Computed values

corundum-type In2O3 (space group R-3c), (0001) surface, 12.1 Å film; DFT-LDA; specific surface energy: 1.5 J/m²